DFT results

Task: estimate the GGA-PBEsol result for PbFCl-type BaFBr.
Answer: elastic Debye temperature 216.0 K

Q: What does GW (G0W0 from PBE) give for InAlN$_2$ [P3m1] (-1.6% biaxial strain in the (0001) plane)?
A: The calculated smallest direct gap is 1.807 eV.
As measured, Al0.5In0.5N (alloy, wurtzite, P63mc) has an optical gap of 2.56 eV (film, sputtered on sapphire, degenerate n-type 10^20-10^21 cm-3, Burstein-Moss shifted).